First-principles data

| Formula | Method | Remark | Harmonic heat capacity (100 K) [J/(g K)] | Harmonic heat capacity (150 K) [J/(g K)] | Harmonic heat capacity (200 K) [J/(g K)] | Harmonic heat capacity (250 K) [J/(g K)] | Harmonic heat capacity (300 K) [J/(g K)] | Harmonic heat capacity (400 K) [J/(g K)] |
|---|---|---|---|---|---|---|---|---|
| amorphous 51Ta2O5–31Al2O3–18Nb2O5 (mol%) | r²SCAN+rVV10 | a learned potential made the glass | 0.149 | 0.225 | 0.287 | 0.335 | 0.372 | 0.422 |